DFT-PBEsol predicts that CuAu-ordered Ga2PAs [P-4m2] has a calculated smallest valence-to-conduction band gap at the same k-point of 1.038 eV. Measurements on GaP0.5As0.5 (alloy, F-43m) find a smallest direct gap of 2.04 eV (polycrystal, 1e+17 carriers per cm³, 300 K, electroreflectance).
DFT-PBE predicts that ordered W$_{0.75}$Mo$_{0.25}$O$_{3}$ [P4mm] ((001) in-plane biaxial strain of -1.6%) has an out-of-plane strain normal to (001) of 2.311 %.
MACE-MPA-0 (machine-learned potential) predicts that Ti$_{5}$SiC$_{6}$ [P31m] has a C44 of 121.7 GPa, a Poisson's ratio (Hill) of 0.295, a longitudinal sound speed in the polycrystalline material of 8.463 km s⁻¹, a shear sound speed (polycrystalline) of 4.560 km s⁻¹ and an elastic Debye temperature θ$_{D}$ of 665.6 K.
DFT (LDA) gives ordered Ge$_{0.375}$Si$_{0.625}$ [Cm] a mean atomic volume of 20.6 Å³ per atom.
DFT-PBEsol gives AlAuTe$_{2}$ [P$\bar{3}$m1] (remark: without LO-TO splitting) a highest-frequency Γ mode without LO–TO splitting of 229 cm-1.
DFT-PBE gives Rb2PtS2 [Immm] (-3.6% uniaxial strain along [100], other dimensions held) a calculated E$_{gap}$ of 1.22 eV.
PET-OMat-S (machine-learned potential) gives Ni$_{7}$CoSiGe$_{7}$ [Cm] ((100) in-plane biaxial strain of +2.25%) an E$_{strained}$ − E$_{unstrained}$ of 4.411 meV/atom and an average in-plane stress (σ$_{xx}$ + σ$_{yy}$)/2 (tensile > 0) of 2.135 GPa.
PBE+U predicts that cubic GdGe12Ir4 [Im-3, cubic] has a cell length a of 8.687 Å.
DFT-r2SCAN predicts that Pt$_{3}$RuGeSi$_{3}$ [Pm] (remark: doubtful: it includes the strain energy of another functional's geometry) has a formation energy per atom of -0.65 eV atom⁻¹.
DFT-r2SCAN predicts that MgSnSiGeN$_{4}$ [Cm] (+2% equibiaxial strain in (001), other strain components zero) has a calculated smallest valence-to-conduction band gap at the same k-point of 2.158 eV.
EAM (force field) gives Al$_{2}$NiTa [I$\bar{4}$m2] (-1.5% axial strain in the [001] direction) (remark: doubtful: it relaxed to a cell whose proportions differ from the given one's by over 8%) an E$_{strained}$ − E$_{unstrained}$ of 0.316 meV/atom and a σ$_{uniaxial}$ (tensile > 0) of -0.447 GPa.
DFT-PBE gives 4H-SiC ((0001) in-plane biaxial strain of +2.4%) an E$_{strained}$ − E$_{unstrained}$ of 20.58 meV/atom and an average in-plane stress (σ$_{xx}$ + σ$_{yy}$)/2 (tensile > 0) of 12.56 GPa.
PBE+D3(BJ) gives Pt$_{2}$SnS$_{6}$ [P$\bar{3}$1m] ((0001) in-plane biaxial strain of +1%) a calculated smallest valence-to-conduction band gap at the same k-point of 0.868 eV.
DFT-PBEsol predicts that Ga$_{2}$InP$_{2}$As [Imm2] (+2.4% axial strain in the [100] direction) has a cell length a of 4.075 Å, a b-axis length of 3.995 Å, a unit-cell parameter c of 16.86 Å, a crystal density of 4.733 g/cc, a mean nearest-neighbour distance of 2.426 Å and a min. Ga–1NN distance of 2.391 Å.
RPBE gives Pb$_{6}$S$_{5}$Se [P$\bar{3}$m1] (remark: doubtful: it includes the strain energy of another functional's geometry) a formation energy per atom of -0.64 eV atom⁻¹.
DFT-PBE predicts that an ultrathin sheet of Ge4 S1 Se1 Te2 (+3.2% biaxial strain in its plane) has an IP of 4.67 eV.